According to PBEsol, the V_Mg⁰ defect in Mg1 Pt3 [I4/mmm, tetragonal] (simulation box of 32 atoms) has an electronic DOS in a window of about ±0.4 eV centered on the Fermi energy of 0.731 states/eV per atom. According to r2SCAN, the Ni_Pd defect in Al3 Pd2 Pt1 Zr3 [P31m, trigonal] (1 of 6 replaced) has an electronic DOS in a window of about ±0.4 eV centered on the Fermi energy of 0.604 states/eV per atom. At the LDA level, the Oᵢ⁰ defect in Cu2 In1 [Cmcm, orthorhombic] (simulation box of 36 atoms) shows an electronic DOS in a window of about ±0.4 eV centered on the Fermi energy of 0.279 states/eV per atom. At the HSE06 level, the V_Y⁰ defect in Au6 Ti1 Y1 [Pmm2, orthorhombic] (simulation box of 32 atoms) shows an electronic DOS in a window of about ±0.4 eV centered on the Fermi energy of 0.435 states/eV per atom. According to r2SCAN, a neutral V vacancy in VCr3 [P4/mmm] (32-atom cell) has an electronic DOS in a window of about ±0.4 eV centered on the Fermi energy of 0.742 states/eV per atom. At the LDA level, Al5 Ru1 Ta1 Ti1 [P4/mmm, tetragonal] shows an electronic DOS in a window of about ±0.4 eV centered on the Fermi energy of 0.638 states/eV per atom. According to HSE06, Hf1 Mo6 Ta5 [Immm, orthorhombic] has an electronic DOS in a window of about ±0.4 eV centered on the Fermi energy of 0.797 states/eV per atom. At the HSE06 level, the Sc_Ti defect (next to 4 Co, 4 Mo and 6 Ti) in Co3 Mo1 Ti4 [P4/mmm, tetragonal] (1 of 16 replaced) shows an electronic DOS in a window of about ±0.4 eV centered on the Fermi energy of 0.634 states/eV per atom. According to r2SCAN, the Cd_Mn defect in Co2 Ge1 Mn1 [Fm3̄m, cubic] (25% Cd doping) has an electronic DOS in a window of about ±0.4 eV centered on the Fermi energy of 0.509 states/eV per atom, an electron spin polarization in an energy window around EF of 16.34 %, a total spin magnetic moment of the cell of 15.7 Bohr magnetons and a maximum local spin moment of 3.181 Bohr magnetons. According to rMS-RPBEl, Au2 Ca5 [P1̄, triclinic] has an electronic DOS in a window of about ±0.4 eV centered on the Fermi energy of 0.781 states/eV per atom. According to r2SCAN, Hf1 N5 Ti5 [P1̄, triclinic] has an electronic DOS in a window of about ±0.4 eV centered on the Fermi energy of 0.460 states/eV per atom. At the HISS level, Cu2 Ga1 In3 [P4̄m2, tetragonal] shows an electronic DOS in a window of about ±0.4 eV centered on the Fermi energy of 0.256 states/eV per atom.